r2SCAN+rVV10 run on tin-doped tetragonal-phase HfO2 (P42/nmc), doping level 6.25% of cation sites, epitaxially strained to the (111) plane of the polar phase at 0% biaxial strain, in its own lowest-energy orientation, single Hf30Sn2O64 SQS (remark: this method missed its lab check) finished: energy relative to the polar o-phase (Pca2_1) film = 72.9 meV per formula unit
r²SCAN run on amorphous In-Ga-Zn-O (In:Ga:Zn = 2:3:1), In atom (bonded to 5 O; to 6 O without the defect; 3.95 Å from the defect) at an O vacancy holding two H (charge +2; as one H on metal and a hydroxyl; the missing O was bonded to 1 In and 2 Ga; nearest metals Ga at 1.8 Å, In at 2.2 Å, Ga at 2.5 Å, Ga at 3.4 Å and Ga at 3.8 Å) (remark: not checked against measurements; a learned potential made the glass; without the cell's charged background, about 0.2 eV higher per unit of positive charge; with the core hole its sign may differ) finished: In 1s BE shift (initial state only) vs. mean In BE of the defect-free film = 0.33 eV, initial-state ΔBE(In 1s) vs. the same atom without the defect = 0.25 eV
r2SCAN molecular dynamics run on pristine Cu(111) after an uptake of 4.6 I atoms nm⁻², recoil ejection of CuI from the surface, single trajectory, E_recoil = 6.109 eV, whole-group kick of CuI (shared ligands counted) outward along the surface normal, 9 Cu-Cu + 2 I-Cu anchoring bonds, Cu depth 2.22 Å below the highest atom, 0.66 nm² cell at 0 K finished: increase in potential energy at t = 190.18 fs = 3.77 eV, increase in potential energy at t = 226.05 fs = 3.93 eV, increase in potential energy at t = 261.74 fs = 4.01 eV, increase in potential energy at t = 309.57 fs = 4.02 eV, increase in potential energy at t = 363.38 fs = 4.30 eV, increase in potential energy at t = 429.15 fs = 4.72 eV
harmonic transition-state theory on RPBE//rev-vdW-DF2 run on the reaction SiH3CH3* → CH3* + SiH3* on Si-terminated tetragonal MoSi2(112) precovered with 6.5 Br per nm², 1.24 nm² cell (remark: the surface itself rearranges; the layer rearranges into a higher form than its reference, and a lower one may exist; the layer has a lower arrangement that the search missed) finished: log10 of the reverse rate constant in s⁻¹ at 300 °C, per site at unit coverages = -11.1
r2SCAN + Kubo-Greenwood on PBEsol geometries run on TaC (space group Fm-3m), randomly distributed substitutional F on C sites, C-site fraction 24%, overall site fraction 12.0/100, no phonons, direction-averaged (remark: the lattice partly rebuilt itself on relaxing) finished: residual resistivity ρ_0 = 150 micro-ohm cm, specific residual resistivity of the defects ρ_0/c = 12 μΩ cm per % of sites
PBEsol ΔSCF on r2SCAN+rVV10 geometries run on silanol-terminated SiO2 (α-cristobalite, (101) face) with 4.9 single ≡Si–OH sites per nm², O atom (in C2H5OSb; bonded to C and Sb) of the adsorbed product of the step O-Sb(OEt)2* + H → O-Sb(OEt)* + EtOH (earlier: Sb(OEt)3 binds at O-H and loses OEt as EtOH), areal coverage of 0.61 per square nanometer (remark: its lab check passed, but had no case like this; the product may have lower forms; less sure, as electrons probably drifted into a level that the hole pulls down) finished: O 1s BE (vs. E_vac of the adsorbate-free surface, one-point calibration to experiment) = 536.91 eV, XPS chemical shift of O 1s from the substrate component = -1.03 eV
r²SCAN run on hexagonal La2O3 (space group P-3m1), complex formed by an yttrium-for-lanthanum substitution and a silicon-for-lanthanum substitution, charge +1, C1 but nearly Cs symmetry, local vibrational mode: the 4th highest of 4 finished: fraction of the mode's kinetic energy on an O atom 1.66 Å from the defect's Si (larger fraction of 2 such atoms) = 0.34, kinetic energy distribution (KED) fraction for the more weakly contributing of 2 O atoms located 1.66 Å from the defect Si = 0.24, fractional contribution of the defect's silicon atom to the kinetic energy of the mode = 0.24, mode kinetic energy fraction on O at 1.64 Å from the defect's Si = 0.14, mode kinetic energy fraction on O at 1.67 Å from the defect's Si = 0.02, vibration angle of the defect's Si atom with respect to the c-axis = 23 °
HSE run on beta-Si3N4, complex formed by a titanium-for-silicon substitution and a carbon-for-silicon substitution, charge +1, spin 1/2, about C1 symmetry, nucleus: Si with 4 N at 1.72 to 1.73 Å, 1.72 Å from the atom with the most spin, the higher in isotropic coupling's size of 2 such finished: atomic spin population (Voronoi partitioning) = 0.008 electrons, s-projected spin magnetization within the atom's PAW sphere = -0.004 electrons, site-projected net spin of p character (PAW sphere) = -0.006 electrons, d-orbital spin population in the atom's PAW sphere = 0.009 electrons
RPBE//r2SCAN+rVV10 run on β-phase ZrF4(100), ligand transfer F* + Al(CH3)2(OCH3) → OCH3* + AlF(CH3)2, which hands OCH3 to a top Zr atom (originally bonded to 6 F), 1.54 nm² slab cell (remark: not checked against measurements) finished: energy of the lowest-energy bound state located relative to the separated reactants = -1.19 eV, reaction energy from the most stable bound state found to the separated products = 0.68 eV
PBEsol on r2SCAN+rVV10 geometries run on perovskite CaTiO3:Nd,Al (1 Nd_Ca + 1 Al_Ti per 8 f.u.), one special quasirandom structure, stress-free, space group P1, pseudo-cubic axes ordered a ≤ b ≤ c (remark: not checked against measurements) finished: mean Ca Born charge Z* parallel to a = 2.46 e, mean Born effective charge Z*_bb of Ca = 2.47 e, mean calcium Born dynamical charge along c = 2.53 e, mean Nd Born charge Z* parallel to a = 3.87 e, mean Born effective charge Z*_bb of Nd = 4.17 e, mean neodymium Born dynamical charge along c = 3.78 e
r²SCAN run on Al diffusion along the Σ3 (111)[1-10] symmetric tilt grain boundary in fcc Rh (remark: this method missed its lab check) finished: excess energy of Al on a substitutional site over the most favorable Al configuration there = 0.00 eV, excess energy of the Al_Rh–V_Rh defect complex over the most favorable Al state there = 1.54 eV
HSE run on AlN, complex formed by a titanium-for-aluminum substitution and a germanium-for-aluminum substitution, charge +1, spin 1/2, about Cs symmetry, nucleus: Ge with 4 N at 1.86 to 1.89 Å, part of the defect, 3.24 Å from the atom with the most spin (remark: the isotropic part lacks core polarization) finished: ⁷³Ge A-tensor principal component with the smallest absolute value = -18.2 MHz, ⁷³Ge A-tensor principal component (second largest in magnitude) = -18.3 MHz, ⁷³Ge principal hyperfine coupling constant (largest in magnitude) = -20.6 MHz
LAK on r2SCAN geometries run on heavily manganese-doped 3C-SiC (F-43m, doping concentration 1.5×10²¹ cm⁻³, 3.12% C-site substitution), periodic array of neutral dopants, undoped r2SCAN lattice, site symmetry m, no SOC (remark: not checked against measurements; another form is close in energy, and other methods may prefer it; the valence band edge is ill-defined) finished: calculated mean energy of the second-lowest minority-spin Mn d level in the gap (above the valence band edge) = 1.21 eV, calculated bottom of the second-lowest minority-spin Mn d level in the gap (above the valence band edge) = 1.07 eV, calculated top of the second-lowest minority-spin Mn d level in the gap (above the valence band edge) = 1.26 eV, filling of the second-lowest minority-spin Mn d level in the gap = 100 %, share on Mn of the second-lowest minority-spin Mn d level in the gap = 62 %
HSE06 (relaxed in HSE06) run on F_O in amorphous In-Zn oxide (In:Zn = 1:3), O site with d(O–Zn) = 2.02 Å and d(O–In) = 2.11, 2.11, 2.45 Å in the defect-free cell (remark: a learned potential made the glass; not checked against measurements; one site in one model) finished: Fermi level, counted upwards from the conduction band minimum, at which the ion takes two electrons and parts into a neutral O vacancy and a distant ion (charge +1) = 0.98 eV
GGA-PBEsol run on F at the coincidence interface of Cu(111) with Al-terminated α-Al2O3(0001), one solute atom per 0.72 nm², matched at 13:4 surface cells, rotated by 13.9°, Al2O3 strained by -4.2% and -4.2% (remark: not checked against measurements; an idealized interface, with no sites tried inside the Al2O3; the cell's two interfaces act on each other across the thin layer) finished: impurity segregation energy from substitutional solution in bulk copper, energetically most favourable site (negative if bound) = -2.15 eV
r2SCAN ΔSCF on r2SCAN+rVV10 geometries run on OH-terminated bixbyite In2O3(111) with a bridging OH density of 3.4 nm⁻², S atom (in SH; bonded to H, and to 2 In of the surface) of the adsorbed product of the step OH* + H2S → SH* + H2O, areal coverage of 0.56 per square nanometer (remark: its lab check passed, but had no case like this; the product may have lower forms) finished: S 2p3/2 BE (vs. E_vac of the adsorbate-free surface, one-point calibration to experiment) = 166.46 eV